Simulation summary

[r2SCAN+SOC] Zn3BeSe4 (space group I-42m, tetragonal), holes in the valence band: absolute Seebeck coefficient S(T = 300 K) at doping level N = 1e+18 cm⁻³ = 497 uV/K, absolute Seebeck coefficient S(T = 300 K) at doping level N = 1e+19 cm⁻³ = 305 uV/K, absolute Seebeck coefficient S(T = 300 K) at doping level N = 1e+20 cm⁻³ = 137 uV/K, absolute Seebeck coefficient S(T = 300 K) at doping level N = 1e+21 cm⁻³ = 46 uV/K
[DFT (r2SCAN)] Na2BaSi2O6 (space group P2_1, monoclinic) (remark: signs depend on the cell's orientation): Pockels coefficient r32 = 0.53 pm/V, Pockels coefficient r12 = -0.43 pm/V, Pockels coefficient r52 = 0.29 pm/V, Pockels coefficient r61 = -0.28 pm/V, Pockels coefficient r43 = 0.20 pm/V, Pockels coefficient r22 = 0.20 pm/V